First-principles data

crystal  theory  remark  result
amorphous Si6As5Se79Te10  r²SCAN+rVV10  a learned potential made the glass  density 4.264 g/cm³; Young's modulus 13.2 GPa; mean coordination 2.19; mean bond length 2.400 Å; formation energy -0.00695 eV/atom
amorphous SiO$_{0.33}$N$_{1.11}$  r²SCAN+rVV10  a learned potential made the glass  density 2.955 g/cm³; Young's modulus 217 GPa; mean coordination of the cations 4.02; mean bond length 1.722 Å; formation energy -1.43 eV/atom